First-principles data

TaNb2Si3C6 [P3m1] by rMS-RPBEl → D(E) averaged from about 0.4 eV below to about 0.4 eV above EF 0.307 states/eV per atom
MoTi2C2Si [P63mc, No. 186] by hybrid DFT (HSE06) → D(E) averaged from about 0.4 eV below to about 0.4 eV above EF 0.265 states/eV per atom